PBEsol gives FeCoNi2B4 (space group Pm) (+3% uniaxial strain along [100]) a density of states N(E) averaged over approximately EF ± 0.2 eV of 0.458 states/eV per atom, an E_strain of 7.408 meV/atom and a σ_uniaxial (tensile > 0) of 9.916 GPa. vdW-DF-C09 gives LaZnAl2Ge (space group I4mm) a density of states N(E) averaged over approximately EF ± 0.2 eV of 0.485 states/eV per atom. LAK gives Ag2Te2Se (space group C2/m) (-4.5% biaxial strain parallel to (001), zero out-of-plane strain) a density of states N(E) averaged over approximately EF ± 0.2 eV of 0.429 states/eV per atom. HISS+SOC gives SrAu2Zn2 (space group P4/nmm) a density of states N(E) averaged over approximately EF ± 0.2 eV of 0.375 states/eV per atom. SCAN+rVV10 predicts that CaEuFe4Si4 (space group Cmmm) (remark: doubtful: the average over energy may be far from the value at the Fermi level itself, and can even change the other way) has a density of states N(E) averaged over approximately EF ± 0.2 eV of 0.933 states/eV per atom. PBEsol+SOC gives La2FeTe (space group R-3m) (on the lattice of La2GaTe) a density of states N(E) averaged over approximately EF ± 0.2 eV of 1.670 states/eV per atom, a largest atomic spin magnetic moment of 2.166 μ_B and a highest atom-resolved orbital moment mL in absolute value of 0.119 μ_B. r²SCAN+SOC gives LuAlC (space group Cmcm) (on the lattice of YAlC) a density of states N(E) averaged over approximately EF ± 0.2 eV of 0.113 states/eV per atom. r²SCAN predicts that CsCl-type NiGa has a density of states N(E) averaged over approximately EF ± 0.2 eV of 0.415 states/eV per atom and a Fermi velocity averaged over the Fermi surface of 7.179 10⁵ m/s. revTPSS gives ZrIr2Au (space group P4/mmm) (+1% axial strain in the [001] direction) a density of states N(E) averaged over approximately EF ± 0.2 eV of 0.768 states/eV per atom and a Fermi velocity averaged over the Fermi surface of 3.311 10⁵ m/s. r²SCAN+SOC gives Sr2CoPt3Si4 (space group P-4m2) a density of states N(E) averaged over approximately EF ± 0.2 eV of 0.435 states/eV per atom, a largest atomic spin magnetic moment of 1.203 μ_B and a highest atom-resolved orbital moment mL in absolute value of 0.018 μ_B. vdW-DF3-opt1 predicts that Nb2VW (space group P4/mmm) has a density of states N(E) averaged over approximately EF ± 0.2 eV of 1.201 states/eV per atom and a Fermi velocity averaged over the Fermi surface of 4.778 10⁵ m/s. r²SCAN+rVV10 predicts that CdIn2HfO6 (space group P-6m2) has a density of states N(E) averaged over approximately EF ± 0.2 eV of 0.104 states/eV per atom. SCAN gives Pt4S (space group P-421c) (at a pressure of 5 GPa) a density of states N(E) averaged over approximately EF ± 0.2 eV of 0.460 states/eV per atom. WC+SOC gives PtAu (space group Pm-3m) a density of states N(E) averaged over approximately EF ± 0.2 eV of 0.714 states/eV per atom and a Fermi velocity averaged over the Fermi surface of 4.341 10⁵ m/s. r²SCAN+rVV10 predicts that Nb5MoCo4 (space group P4/mmm) has a density of states N(E) averaged over approximately EF ± 0.2 eV of 1.062 states/eV per atom. LDA predicts that CrPt6Cu (space group Fm-3m) (at a pressure of 6 GPa) has a density of states N(E) averaged over approximately EF ± 0.2 eV of 1.073 states/eV per atom, a spin polarization P close to the Fermi level of 22.79 % and a largest atomic spin magnetic moment of 2.032 μ_B.